DFT results

Formula	Case	Theory	Result
ZrO2:(Sc,F) in the polar Pca2₁ phase, 3.12% cation-site Sc and 1.56% anion-site F	cell and ions relaxed to zero stress, single Zr31ScO63F SQS cell	r²SCAN+rVV10	average dynamical charge of Sc, Born (transverse) 4.00 e; average dynamical charge of Zr, Born (transverse) 5.36 e; average dynamical charge of O, Born (transverse) -2.68 e; average dynamical charge of F, Born (transverse) -1.55 e
Sc/Nb co-substituted Pca2₁ Hf0.5Zr0.5O2 (Sc on 12.5% of cation sites, Nb on 12.5% of cation sites)	cell and ions relaxed to zero stress, single Hf12Zr12Sc4Nb4O64 SQS cell	r²SCAN+rVV10	average dynamical charge of Sc, Born (transverse) 4.05 e; average dynamical charge of Hf, Born (transverse) 5.29 e; average dynamical charge of Zr, Born (transverse) 5.38 e; average dynamical charge of Nb, Born (transverse) 6.24 e; average dynamical charge of O, Born (transverse) -2.65 e
O-deficient, Sc-doped monoclinic ZrO2 (P21/c), 12.5% of cation sites holding Sc and 3.12% of O sites empty for charge neutrality	cell and ions relaxed to zero stress, single Zr28Sc4O62 SQS cell	r²SCAN+rVV10	average dynamical charge of Sc, Born (transverse) 3.91 e; average dynamical charge of Zr, Born (transverse) 5.23 e; average dynamical charge of O, Born (transverse) -2.61 e
scandium- and chlorine-doped tetragonal ZrO2 (space group P42/nmc) with Sc on 3.12% of the cation sites and Cl on 1.56% of the anion sites	cell and ions relaxed to zero stress, single Zr31ScO63Cl SQS cell	r²SCAN+rVV10	average dynamical charge of Sc, Born (transverse) 3.95 e; average dynamical charge of Zr, Born (transverse) 5.42 e; average dynamical charge of O, Born (transverse) -2.71 e; average dynamical charge of Cl, Born (transverse) -1.20 e